Formula	Symmetry	System	Functional	Remark	Result	experiment
TiTa<sub>5</sub>W<sub>6</sub>(001) surface	Immm, orthorhombic	slab thickness = 20.3 Å	r2SCAN meta-GGA	-	surface energy 3.03 J/m2	-
La<sub>4</sub>Ti<sub>3</sub>O<sub>12</sub>	R-3, rhombohedral	S<sub>O</sub> defect (4-fold site), site fraction 1/24	r²SCAN+D3(BJ)-ATM	doubtful: it includes the strain energy of another functional's geometry	substitution energy 3.72 eV	-
MgCe<sub>2</sub>Cu<sub>2</sub>	P4/mbm, tetragonal	Ca<sub>Mg</sub> defect, site fraction 1/6	DFT (PBEsol)	-	spin polarisation near the Fermi level 12.98 %; largest spin moment on one atom 0.149 μB	-
Ru<sub>2</sub>Co<sub>3</sub>Ni<sub>2</sub>	Cm, monoclinic	-	r2SCAN meta-GGA	-	density of states within about 0.4 eV of the Fermi level 0.984 states/eV per atom; spin polarisation near the Fermi level -30.98 %; largest spin moment on one atom 2.087 μB	-
MgCd<sub>3</sub>Zn<sub>2</sub>S<sub>6</sub>	-	(10-10) thin film, t<sub>film</sub> ≈ 12 Å, surface ∥ parent {11-20}_hex, O replacing the outermost S	r2SCAN meta-GGA	-	ionization energy 6.16 eV	-
BiSb3Se6	P21/m	(010) surface, 8.0 Å film	HISS+SOC	-	calculated smallest direct gap 1.791 eV	-
EuPdGe<sub>3</sub>(100) surface	I4mm, tetragonal	slab thickness = 6.6 Å	HISS	-	density of states within about 0.2 eV of the Fermi level 0.331 states/eV per atom; spin polarisation near the Fermi level 3.60 %; largest spin moment on one atom 6.976 μB	-
NdOBr	P4/nmm, tetragonal	-	PBEsol+SOC	doubtful: the differences between the cells may be largely numerical noise or rounding	net moment 0.98 μB/atom	-
V<sub>3</sub>Ru<sub>4</sub>Zn	R-3m, rhombohedral	-	DFT (PBEsol)	-	density of states within about 0.2 eV of the Fermi level 0.590 states/eV per atom; shear modulus (Hill average) 115.8 GPa; Young's modulus (Hill average) 303.3 GPa; elastic constant C11 421.2 GPa; elastic constant C12 187.2 GPa; elastic constant C13 187.8 GPa	-
K<sub>3</sub>ScH<sub>6</sub>	C2/m, monoclinic	-	DFT (PBEsol)	-	energy of formation -0.28 eV/atom	-
La<sub>6</sub>Rh<sub>2</sub>CoAu	R3, rhombohedral	Pd<sub>Rh</sub> defect (next to 1 Au and 6 La), site fraction 1/8	DFT (PBEsol)	-	substitution energy 0.05 eV	-
Mn<sub>3</sub>SnN	Cmcm, orthorhombic	-	HSE06 hybrid DFT	doubtful: it relaxed to a cell whose proportions differ from the given one's by over 8%	density of states within about 0.4 eV of the Fermi level 0.194 states/eV per atom; spin polarisation near the Fermi level 42.98 %; largest spin moment on one atom 4.155 μB	Mn3SnN (T1 tetragonal (c/a > 1)): ordered moment 3.5 μB (for Mn, Mn(III) site, approximate, preliminary data, neutron diffraction)
ordered Sn<sub>0.5</sub>Ge<sub>0.25</sub>Si<sub>0.25</sub>(001) surface	P2<sub>1</sub>/m, monoclinic	d<sub>slab</sub> = 7.0 Å, hydrogen termination	HSE12s	-	calculated smallest direct gap 1.327 eV	-
ordered InAs<sub>0.25</sub>Sb<sub>0.75</sub>	C2/m, monoclinic	-	DFT-LDA	doubtful: it includes the strain energy of another functional's geometry	energy of formation -0.02 eV/atom	-
Y<sub>5</sub>AuSe<sub>4</sub>	I4/m, tetragonal	-	N12	-	density of states within about 0.2 eV of the Fermi level 0.365 states/eV per atom	-
NbNiB	P-62m, hexagonal	Ti<sub>Nb</sub> defect, site fraction 1/9	HSE06 hybrid DFT	doubtful: the average over energy may be far from the value at the Fermi level itself, and can even change the other way	density of states within about 0.4 eV of the Fermi level 0.387 states/eV per atom	-